DFT results

formula & space group & case & theory & remark & result \\
\hline
YGeS(1 0 0) surface & I4/mmm & thickness t = 3.7 Å & DFT (r2SCAN) & - & work function 4.51 eV \\
MoRh$_{3}$Zn$_{2}$(1 0 1) surface & P4/mmm & thickness t = 10.9 Å & r2SCAN+SOC & - & work function 4.25 eV \\
PtNi2Cu3 & P3m1 & - & DFT (PBEsol) & - & net magnetic moment 0.09 μB per atom \\
WMoAl$_{2}$(1 1 0) surface & P4mm & thickness t = 9.1 Å & hybrid DFT (HSE06) & - & work function 4.49 eV \\
LaAu2Ag2 & I4/mmm & (100) surface, 8.0 Å film & DFT (r2SCAN) & - & mean distance to the nearest neighbour 2.845 Å; distance between the film's outermost nuclei 6.232 Å; shortest distance between two atoms 2.783 Å \\
BaSr$_{3}$S$_{4}$ & P4/mmm & - & hybrid DFT (HSE06) & - & mean electron effective mass 0.43 electron masses \\
Mo$_{2}$V$_{2}$S$_{7}$Se & P3m1 & neutral Va$_\text{Mo}$ defect (site 2 of 2), 36 atoms per supercell & HISS & - & net spin moment of the cell 6 μB; largest spin moment on one atom 1.212 μB \\
TiCuAl(11$\bar{2}$0) surface & P$\bar{6}$m2 & thickness t = 6.3 Å & DFT (r2SCAN) & - & surface energy 2.01 J/m² \\
CaB2N3H13 & P21/c & C substituting for N (site 3 of 3), 1 in 12 & rVV10 & - & net spin moment of the cell 1 μB \\
GaBNP & Pmc21 & neutral N vacancy, 32-atom cell & hybrid DFT (HSE06) & - & calculated widest gap near the Fermi level 1.063 eV; calculated gap between filled and empty levels 0.000 eV \\
Cd$_{5}$S$_{4}$Se(11$\bar{2}$0) surface & R$\bar{3}$m & thickness t = 5.8 Å & r2SCAN+D4 & - & work function 4.96 eV \\
ScRhPtIn & - & (100) thin film, ~11 Å thick & DFT (PBEsol) & - & lattice constant a 4.267 Å; lattice constant b 7.245 Å; mean distance to the nearest neighbour 2.712 Å; height between the outermost atoms 9.169 Å \\
Ga$_{3}$Al$_{3}$N$_{4}$P$_{2}$ & P$\bar{4}$m2 & C$_\text{P}$ defect, site fraction 1/8 & HSE12 & doubtful & net spin moment of the cell 0.000 μB; largest spin moment on one atom 0.000 μB \\
Ag$_{6}$Cu(11$\bar{2}$0) surface & R$\bar{3}$m & thickness t = 7.1 Å & DFT (PBEsol) & - & surface energy 1.21 J/m² \\
Y3PtIn5 & P31m & - & r2SCAN+rVV10 & - & density of states within about 0.4 eV of the Fermi level 0.276 states/eV per atom \\
Ti$_{3}$Pd$_{5}$ & P4/mmm & In$_\text{Ti}$ defect (next to 9 Pd and 5 Ti), x_In = 16.7% & OFR2 & - & density of states within about 0.4 eV of the Fermi level 0.653 states/eV per atom \\
Sc$_{3}$VRu$_{4}$ & P4/mmm & Hf$_\text{Sc}$ defect (14-fold site), site fraction 1/12 & hybrid DFT (HSE06) & - & density of states within about 0.4 eV of the Fermi level 0.320 states/eV per atom \\
VInSbF$_{6}$ & P3 & neutral Va$_\text{F}$ defect (2-fold site), 27 atoms per supercell & r2SCAN+rVV10 & - & calculated widest gap near the Fermi level 1.152 eV; calculated gap between filled and empty levels 0.000 eV \\
K$_{4}$Au$_{4}$SeS$_{7}$ & Imm2 & - & SCAN & doubtful: it includes the strain energy of another functional's geometry & formation energy -0.76 eV per atom \\
SrNi$_{2}$Si$_{2}$(1 0 1) surface & I4/mmm & thickness t = 7.5 Å & hybrid DFT (HSE06) & - & work function 4.14 eV \\
La$_{2}$Ni$_{4}$GeP$_{3}$ & Cmm2 & Se$_\text{P}$ defect (site 3 of 3), site fraction 1/9 & DFT (LDA) & - & density of states within about 0.4 eV of the Fermi level 0.579 states/eV per atom \\
Sc$_{3}$ZrO$_{6}$ & P2$_{1}$/m & - & DFT (PBEsol) & - & volume 10.9 Å³ per atom \\
Mg2Zn3STe4 & R3m & (11-20) surface, 6.4 Å film & HSEsol & - & electron affinity 3.28 eV \\
ScZr$_{2}$InN & P4/mmm & neutral Sc$_\text{Zr}$ defect, 30 atoms per supercell & hybrid DFT (HSE06) & - & density of states within about 0.4 eV of the Fermi level 0.485 states/eV per atom \\